Computed values

## Mg₄Pt₂InAl (P6̄m2)
DFT-r2SCAN results
remark: metallic, and in good metals electrons carry most of the heat
B/G: 2.14
P-wave velocity VP: 4.67 km/s
speed of sound (transverse waves): 2.51 km/s
mean sound velocity vm: 2.80 km/s
Debye characteristic temperature: 314 K
minimum lattice contribution to the thermal conductivity: 0.76 W m-1 K-1

## Mg2Ti (P-3m1)
DFT-r2SCAN results
average volume per atom: 20.4 Å³/atom

## KLiMgBr₄ (P2₁/m)
r2SCAN+rVV10 results
absolute value of the nuclear quadrupole coupling constant of lithium: 0.058 MHz
highest pure quadrupole resonance frequency of lithium: 0.029 MHz
electric field gradient (EFG) Vzz at magnesium nuclei: -1.28 ×10²¹ V/m²
(Vxx − Vyy)/Vzz at the Mg site: 0.31
absolute value of the nuclear quadrupole coupling constant of magnesium: 6.17 MHz
highest pure quadrupole resonance frequency of magnesium: 1.82 MHz

## Ta₂NiRh₅ (Pbam)
DFT-r2SCAN results
electron occupation of the 5d subshell per tantalum atom: 3.8
normalized first moment of the occupied Ta 5d projected density of states about EF: -3.44 eV
electron occupation of the 3d subshell per nickel atom: 8.8
normalized first moment of the occupied Ni 3d projected density of states about EF: -2.00 eV
electron occupation of the 4d subshell per rhodium atom: 8.2
normalized first moment of the occupied Rh 4d projected density of states about EF: -3.13 eV